First-principles data

LiTiSe$_2$ (P-3m1), using the LiTiS$_2$ cell parameters
functional: LDA+U
density of states within about 0.2 eV of the Fermi level: 0.417 states/eV per atom
mean Fermi velocity: 4.701 10⁵ m/s

rhombohedral Sb, -1.5% (10-10) biaxial strain
functional: DFT-PBEsol
remark: doubtful: the k-mesh, or the interpolation on it, may be too coarse
density of states within about 0.2 eV of the Fermi level: 0.100 states/eV per atom

NaPd (Fd-3m)
functional: DFT-PBEsol
remark: doubtful
density of states within about 0.2 eV of the Fermi level: 0.372 states/eV per atom

TiWRuAg (P4mm)
functional: DFT-PBEsol
density of states within about 0.2 eV of the Fermi level: 0.556 states/eV per atom
mean Fermi velocity: 3.432 10⁵ m/s
shear modulus (Hill average): 69.85 GPa
Young's modulus (Hill average): 185.9 GPa
elastic constant C11: 303.6 GPa
elastic constant C12: 151.6 GPa